Formula & System & Theory & Ionization potential [eV] \\
\hline
CaAl$_{2}$Se$_{4}$ & slab cut parallel to the (100) plane, about 7 Å thick (on the ordered crystal's own axes) & HSE06 & 6.85 \\